| crystal | case | theory | remark | result |
|---|---|---|---|---|
| α-cristobalite SiO₂(101) surface with 4.9 single silanol groups per nm² | band of the Si-O stretch of OH bonded to Si (mixed with the motion of the slab's own bonds; 2 modes per cell) at the reacting site before the step O-HfI3* + H → O-HfI2* + HI (earlier: HfI4 binds at O-H and loses I as HI), supercell cross-section 1.6 nm² | rev-vdW-DF2 | such values missed their lab check in r2SCAN+rVV10 | intensity-weighted band center in the harmonic approximation 925 cm-1 |
| clean Si(001)-2×1 | band of the antisymmetric N-H stretch of NH2 bonded to Ge (one mode per cell) at the reacting site after the step NH3(g) → NH2* + H* (at neighbouring atoms of two dimers in one row (bare Ge and bare Ge)), 2.4 nm² cell | PBEsol | the product may have lower forms | harmonic wavenumber 3475 cm-1 |